Crystal  Symmetry  Case  Functional  Remark  Planar fault energy [mJ/m²]
CdTe  F-43m  antiphase boundary on (110), after sliding sideways from the ideal structure, under 3% tensile strain along the plane's normal, counting the work against that constant stress  LDA on r2SCAN geometries  not checked against measurements  903